With r2SCAN, we obtain for Co4 Mn2 Si1 in R-3m a K0 of 162 GPa.
With r²SCAN+rVV10, we obtain for Pt2Te3 in P-3m1 a heat of formation of -0.23 eV per atom.